Simulation summary

mullite-type PbAlO(BO<sub>3</sub>) was studied in RPBE, where its formation energy equals -2.15 eV per atom.
Within HSE06, Pb2O3 (space group P21/c) (on the r2SCAN structure) is found to have a computed band gap of 2.00 eV.